Calculated properties

| crystal | symmetry | system | functional | nearest-neighbour distance dNN of Ta (neighbour: As), charge +2 [Å] | tantalum displacement from the lattice site in the +2 charge state [Å] | nearest-neighbour distance dNN of Ta (neighbour: As), charge +1 [Å] | tantalum displacement from the lattice site in the +1 charge state [Å] | nearest-neighbour distance dNN of Ta (neighbour: As), charge 0 [Å] | tantalum displacement from the lattice site in the 0 charge state [Å] |
|---|---|---|---|---|---|---|---|---|---|
| ordered In0.25Al0.75As | P-43m, cubic | tantalum atom occupying an aluminum lattice site (TaAl), chemically ordered alloy | DD-RSH-CAM | 2.48 | 0.02 | 2.51 | 0.01 | 2.54 | 0.01 |